Simulation summary

With HSE, we obtain for the (010) surface of Cu2CdGeSSe3 [Cm] (12.0 Å film) a calculated lowest direct band-gap energy E_dir of 1.632 eV.

Calculations on the ordered Sc0.2In0.6Ga0.2N(11-20) surface [R3m] (5.2-Å-thick slab) with HSE yield a calculated lowest direct band-gap energy E_dir of 1.601 eV.

With HSE06@PBE, we obtain for the ordered CdS0.6Se0.4(010) surface [Cm] (4.2-Å-thick slab) a calculated lowest direct band-gap energy E_dir of 2.881 eV.

With r2SCAN+SOC, we obtain for the AlB3As4(11-20) surface [R3m] (3.5-Å-thick slab) a calculated lowest direct band-gap energy E_dir of 1.895 eV.